Q: What does PBEsol give for Ag2SeI4 in I4/m (lattice fixed to that of Ag2TeI4) (remark: without LO-TO splitting)?
A: The highest optical phonon frequency at Γ is 146 1/cm.

Task: estimate the GAM result for Sc2Se2Te in Immm (remark: without LO-TO splitting).
Answer: highest optical phonon frequency at Γ 227 1/cm

Task: estimate the PET-OMAD-S (machine-learned potential) result for ordered CaS0.5Te0.5 in R-3m (remark: without LO-TO splitting).
Answer: highest optical phonon frequency at Γ 243 1/cm

Q: What does PET-OMat-S (machine-learned potential) give for Be2MgHgSe4 in I-4 (remark: without LO-TO splitting)?
A: The highest optical phonon frequency at Γ is 486 1/cm.